DFT results

DFT (r2SCAN) gives B19 MgCd an incompressibility of 51 GPa.
r2SCAN+rVV10 gives MgSb₂O₆ in P3̄1m, #162 an incompressibility of 66 GPa.
DFT (PBE) predicts that WFe2 in Fd-3m has an incompressibility of 258 GPa.
DFT (PBE) predicts that spinel Ni₃O₄ has an incompressibility of 186 GPa.